When the (112̄0) facet of CuPt-ordered InAlP₂ (d_slab = 8.0 Å) is calculated with LAK, the IP is 5.93 eV.

When the (100) facet of Al₅PAs₄ (space group I4̄m2) (d_slab = 6.0 Å) is calculated with DFT-LDA, the IP is 5.44 eV.

When the (100) surface of ScInN2 (space group C2/m) (13.6 Å film) is calculated with DFT-LDA, the IP is 4.42 eV.

When a 2D sheet of CrCl₃ (chromium(III) chloride) is calculated with HSE, the IP is 8.39 eV.